Simulation summary

- GeHgTe4Tl2 (space group No. 121), (100) slab, 4.2-Å-thick slab: MACE-MPA-0 (machine-learned potential) surface energy γ 0.11 J m-2
- Sc2ZnN (space group Cmcm): MACE-MPA-0 (machine-learned potential) lowest optical phonon frequency at Γ (imaginary shown as negative) 85.96 cm^-1
- HfSe6Sn2 (space group No. 162), ultrathin sheet, 1 monolayer: r2SCAN+D3(BJ) cleaving energy 0.29 J m-2
- AlAsGaSb (space group No. 156), neutral gallium-on-antimony antisite defect (Ga_Sb) (next to 4 Ga), relative to the pure elements, supercell of 36 atoms: LDA (remark: doubtful: it includes the strain energy of another functional's geometry) defect formation enthalpy ΔH_f 1.15 eV
- Hf2NTi (space group No. 71): PBEsol cell volume per atom 15.8 Å^3/atom
- quaternary Heusler MnRhCoSn (space group F-43m), (110) surface, 4.3 Å film: HSE06 magnetic moment per atom 1.54 Bohr magnetons per atom
- NbRu3Si2 (space group P4/mmm), W substituting for Nb, 1 in 4: SOGGA DOS within ~0.4 eV of E_F 0.549 states/eV per atom
- Ag4CdSc8Zn3 (space group No. 42): PET-OMat-S (machine-learned potential) modulus of rigidity (Hill average) 33.08 GPa, polycrystalline Young's modulus (Hill) 86.47 GPa, ω_max(Γ) of the simulation cell 227.5 cm^-1, enthalpy of mixing ΔH_mix from the Pmma end members Sc2AgZn and Sc2AgCd 6.347 meV/atom, Poisson's ratio (Hill) 0.307, longitudinal sound velocity v_l (polycrystalline) 4.565 km s⁻¹
- Al4As3P (space group No. 156), (11-20) slab, 7.9-Å-thick slab: PBEsol surface energy γ 0.75 J m-2
- AuCaZn3 (space group No. 107), (100) slab, 8.1-Å-thick slab: EV93 DOS within ~0.2 eV of E_F 0.457 states/eV per atom
- Hf3Sc2Zn6Zr (space group No. 107): r2SCAN+SOC (remark: doubtful: it includes the strain energy of another functional's geometry) E_f -0.30 eV per atom
- V3Ru (space group Cmcm): LDA (VWN) DOS within ~0.2 eV of E_F 0.575 states/eV per atom
- AgAlCd2S4 (space group No. 121), mercury-on-aluminum substitution (Hg_Al), substitution level 1/4: r²SCAN ΔE_sub 4.02 eV
- At5K4Na (space group No. 166), (11-20) slab, 7.5-Å-thick slab: HSE06 E_vac − E_VBM 5.58 eV
- Ga2Al3BN6 (space group R3), neutral Al vacancy, 48-atom cell: HSE06 mean radial shift ⟨Δr⟩ of the defect's first neighbours (negative if inward) 0.147 Å, largest host-atom relaxation distance 0.252 Å
- Ta3As (space group I-4), (110) surface, 14.5 Å film: PBEsol work function φ 3.82 eV
- In3S6Sc (space group No. 11), neutral vacancy on the indium sublattice (V_In) (site 2 of 3), relative to the pure elements, supercell of 40 atoms: LDA (remark: doubtful: it includes the strain energy of another functional's geometry) defect formation enthalpy ΔH_f 3.04 eV
- CrBr2 (space group P42/mnm), (001) surface, 7.5 Å film: PBEsol+U (remark: doubtful: it includes the strain energy of another functional's geometry) surface energy γ 0.58 J m-2
- AsNi5Si (space group No. 123): PBEsol+DMFT maximum dynamically screened moment of a d shell in the paramagnetic state 0.055 μ_B, max. d-shell μ_inst 0.998 μ_B, quasi-particle mass in units of the bare band mass 1.325
- LaY3Si4 (space group Cm): PBEsol Debye temperature from elastic wave velocities 407.5 K
- IrNb2Rh (space group No. 123), neutral rhodium-on-iridium antisite defect (Rh_Ir), periodic cell with 32 atoms: HSE06 DOS within ~0.4 eV of E_F 0.671 states/eV per atom
- Rh2ScZr (space group No. 225), (110) slab, 11.4-Å-thick slab: PET-OMat-S (machine-learned potential) surface energy γ 1.34 J m-2
- AgGaTe3Zn (space group No. 8), (010) slab, 10.8-Å-thick slab: AM05 (remark: doubtful: it includes the strain energy of another functional's geometry) surface energy γ 0.26 J m-2
- Ti2GeO6 (space group P42/mnm), (001) surface, 17.6 Å film: r2SCAN+D3(BJ)-ATM electron affinity χ 4.37 eV